## Al4CdMgO8 (F-43m, cubic)
r²SCAN results
maximum phonon frequency at Γ (simulation cell): 835.8 cm^-1
mixing enthalpy with respect to Fd-3m CdAl2O4 and Fd-3m MgAl2O4: 16.61 meV atom⁻¹

## Ru2WNbTa2 (Cmmm, orthorhombic), at 10 GPa
HSE results
cell volume per atom: 15 Å^3/atom

## 8H-ZnS, -3.6% biaxial strain in the (10-10) plane, other dimensions held
HSE results
theoretical energy band gap: 3.6 eV
experimental value: unstrained ZnS (8H, P63mc): band gap = 3.83 eV

## HfNbCN (R3m, rhombohedral)
GGA-PBEsol results
DOS near E_F (about ±0.2 eV): 0.330 states/eV per atom
Fermi velocity averaged over the Fermi surface: 6.746 10⁵ m/s

## AlGa4PSb4 (R3m, rhombohedral)
WC results
DOS near E_F (about ±0.2 eV): 0.039 states/eV per atom

## Ag2LaSrSi2 (P-3m1, trigonal)
GGA-PBEsol results
DOS near E_F (about ±0.2 eV): 0.569 states/eV per atom
arithmetic mean of the Voigt and Reuss shear moduli: 32.68 GPa
VRH Young's modulus: 84.32 GPa
elastic stiffness c11: 131.2 GPa
elastic stiffness c12: 57.50 GPa
elastic stiffness c13: 47.61 GPa

## Na2Cs2SIBr (I4mm, tetragonal)
GGA-PBEsol results
formation enthalpy: -1.4 eV/atom

## AlCuSiSe4 (I-4, tetragonal)
r2SCAN+D3(BJ)+SOC results
hole conductivity effective mass (directional harmonic mean): 0.519 m_0

## CuCsS (Cmcm, orthorhombic), +2.4% uniaxial strain along [010]
r²SCAN results
theoretical minimum direct band gap: 1.776 eV

## GeSiO4 (Cmmm)
PET-OMat-S+D3(BJ) (machine-learned potential) results
lattice thermal conductivity (κ_xx + κ_yy + κ_zz)/3 at 300 K: 48.00 W m-1 K-1
isotopically pure lattice thermal conductivity κ_pure at 300 K, averaged over x, y and z: 50.25 W m-1 K-1

## AuPtHf2 (Cmmm, orthorhombic)
GGA-PBEsol results
remark: doubtful: it relaxed to a cell whose proportions differ from the given one's by over 8%
DOS near E_F (about ±0.2 eV): 0.865 states/eV per atom
Fermi velocity averaged over the Fermi surface: 4.660 10⁵ m/s
arithmetic mean of the Voigt and Reuss shear moduli: 25.16 GPa
VRH Young's modulus: 72.07 GPa
ħω_p (directional average): 5.836 eV
Drude ħω_p (ab-plane component): 5.704 eV

## SnNi2Co2Y (Cmmm, orthorhombic)
r2SCAN+rVV10 results
total magnetic moment per atom: 0.7 μB per atom